First-principles data

| compound | case | theory | remark | O 1s binding energy shift without final-state effects, relative to the O average in the defect-free film [eV] | initial-state contribution to the O 1s binding energy shift, referenced to the same atom with no defect present [eV] |
|---|---|---|---|---|---|
| a-InGaZnO4 cooled at a rate of 270 × 10¹² K/s | O atom (bonded to 2 In, 1 Ga and 1 Zn; to 1 In, 1 Ga and 1 Zn without the defect; 3.74 Å from the defect) at an O vacancy holding two H (charge +2; as one H on metal and a hydroxyl; the missing O was bonded to 3 Zn; nearest metals Zn at 1.8 Å, Zn at 2.2 Å, Zn at 2.5 Å, Zn at 3.2 Å and In at 3.7 Å) | r2SCAN meta-GGA | not checked against measurements; a learned potential made the glass; without the cell's charged background, about 0.2 eV higher per unit of positive charge; with the core hole its sign may differ | 0.71 | 0.19 |